Simulation summary

barium iridium oxide Ba₃IrO₆ [#12] by r²SCAN (remark: not the ground state) -> magnetic moment per atom 0.30 μB per atom
CsClF6 [R-3m], +2% uniaxial strain along [11-20] by SCAN+rVV10 -> calculated band gap 3.43 eV
BaPtAl₆ intermetallic [#123] by r²SCAN -> density of electronic states g(E) within roughly 0.2 eV on either side of the Fermi level 0.281 states/eV per atom
Rh₅Co intermetallic [#123] by PBEsol+DMFT -> maximum dynamically screened moment of a d shell in the paramagnetic state 0.906 Bohr magnetons, maximum equal-time d-shell moment 1.726 Bohr magnetons, quasiparticle mass renormalisation 1.626
K2TiCl6 [P-3m1] by PBEsol -> ε_s 12.4
calcium tantalum nitride CaTaN₂ [#166] by HSE06 (remark: without LO-TO splitting) -> highest-frequency Γ mode without LO–TO splitting 645 cm-1
Nb₂Ru intermetallic [#69] by PBEsol (remark: doubtful: it relaxed to a cell whose proportions differ from the given one's by over 8%) -> density of electronic states g(E) within roughly 0.4 eV on either side of the Fermi level 0.898 states/eV per atom
calcium lanthanum silicide CaLaSi₂ [#63] by r²SCAN -> ρ_calc 3.925 g cm⁻³, mean nearest-neighbor separation 2.768 Å, unit-cell edge length a 4.565 Å, b-axis length 13.17 Å, unit-cell parameter c 6.620 Å, mean bond length between the Ca site and its 6 nearest neighbours 3.137 Å
Ta2Mo2GeSi [P4mm] by HSE06 -> wavenumber of the lowest-lying optical phonon at the Brillouin zone centre (negative if imaginary) 93.24 cm-1
Zn₂GeTe₄ [#82] by PBEsol -> volume 29.0 A^3/atom
gallium vanadate (GaVO₄) [#13] by PBEsol+U -> volume 9.7 A^3/atom
cesium thallium vanadium selenide Cs₂TlVSe₄ [#121], -2.25% uniaxial strain along [110] by MACE-MPA-0+D3(BJ) (machine-learned potential) -> volume 34.0 A^3/atom